Computed values

r²SCAN predicts that Au2 Co5 Ga2 (I4/mmm, no. 139) has a density ρ of 11.66 g/cc, an energy above the lowest-energy combination of other phases of 93 meV atom⁻¹, an E<sub>coh</sub> of 4.02 eV/atom and a total density of states (TDOS) at E<sub>F</sub> of 0.46 per eV per atom.
Experiment gives GaAs (zincblende, F-43m) a density of 5.32 g/cm³ (300 K) and a cohesive energy of 155 kcal/mol. r²SCAN predicts that 4H-gallium(III) arsenide (P6<sub>3</sub>mc, no. 186) has a density ρ of 5.28 g/cc, an energy above the lowest-energy combination of other phases of 5 meV atom⁻¹ and an E<sub>coh</sub> of 3.30 eV/atom.
r²SCAN predicts that CuZr2S4 (Fd-3m) has a density ρ of 4.42 g/cc, an energy above the lowest-energy combination of other phases of -1 meV atom⁻¹, an E<sub>coh</sub> of 5.42 eV/atom and a total density of states (TDOS) at E<sub>F</sub> of 0.40 per eV per atom.
r²SCAN gives Ca1 O5 Ti2 (Cmcm, no. 63) a density ρ of 3.56 g/cc, an energy above the lowest-energy combination of other phases of 74 meV atom⁻¹ and an E<sub>coh</sub> of 6.54 eV/atom.
r²SCAN gives Al4 In1 N5 (I-4, no. 82) a density ρ of 4.31 g/cc, an energy above the lowest-energy combination of other phases of 43 meV atom⁻¹ and an E<sub>coh</sub> of 5.36 eV/atom.
r²SCAN gives Sc2SeS (R-3m) a density ρ of 4.39 g/cc, an energy above the lowest-energy combination of other phases of 41 meV atom⁻¹, an E<sub>coh</sub> of 5.36 eV/atom and a total density of states (TDOS) at E<sub>F</sub> of 0.48 per eV per atom.
r²SCAN+rVV10 predicts that Nd4TeSe5 (I-4) has a density ρ of 6.71 g/cc and an energy above the lowest-energy combination of other phases of 23 meV atom⁻¹.
r²SCAN+rVV10 gives Ag1 As1 Ba2 Sr1 Te2 (P6<sub>3</sub>/mmc, no. 194) a density ρ of 5.55 g/cc, an energy above the lowest-energy combination of other phases of 24 meV atom⁻¹ and an E<sub>coh</sub> of 4.10 eV/atom.
r²SCAN+rVV10 predicts that K4Ba8SbAs3O4 (Pm) has a density ρ of 4.80 g/cc, an energy above the lowest-energy combination of other phases of 26 meV atom⁻¹ and an E<sub>coh</sub> of 3.96 eV/atom.
r²SCAN gives Cd2 Hf3 O8 (C2/m, no. 12) a density ρ of 8.14 g/cc and an E<sub>coh</sub> of 6.30 eV/atom.
When BeO (P63mc) is measured, the cohesive energy is 280.55 kcal/mol (single crystal, atomization enthalpy at 298.15 K). When BeO (wurtzite, P63mc) is measured, the density is 3.03 g/cm³. r²SCAN predicts that rock salt beryllia has a density ρ of 3.50 g/cc, an energy above the lowest-energy combination of other phases of 504 meV atom⁻¹ and an E<sub>coh</sub> of 5.79 eV/atom.
r²SCAN gives O6 Rb3 Sc1 Te1 (R-3c, no. 167) a density ρ of 4.52 g/cc, an energy above the lowest-energy combination of other phases of 7 meV atom⁻¹ and an E<sub>coh</sub> of 4.40 eV/atom.